r²SCAN run on amorphous multicomponent oxide with In, Ga and Zn cations in a mole ratio of 3:1:2, O atom (bonded to 2 In and 1 Ga; 2.82 Å from the defect) at an O vacancy holding two H (charge +2; as one H on metal and a hydroxyl; the missing O was bonded to 4 In; nearest metals In at 2.0 Å, In at 2.2 Å, In at 2.3 Å, In at 2.5 Å and Ga at 3.5 Å) (remark: such values missed their lab check; a learned potential made the glass; includes a lasting rearrangement of the glass; the sign means little, as η is near 1) finished: C_Q(¹⁷O) = 3.72 MHz, asymmetry parameter η of the electric field gradient tensor = 0.94